First-principles data

Rb2CoAgH6 (P-3m1); r2SCAN meta-GGA; energy separation ΔE to the next valence band 0.00 eV
Li<sub>3</sub>Tl<sub>2</sub>Br<sub>5</sub> (No. 12); r2SCAN+rVV10; energy separation ΔE to the next valence band 0.65 eV
AsPSe<sub>3</sub> (No. 46); r2SCAN+rVV10; energy separation ΔE to the next valence band 0.24 eV
tetragonal CaTiO3 (I4/mcm); r2SCAN meta-GGA; energy separation ΔE to the next valence band 0.00 eV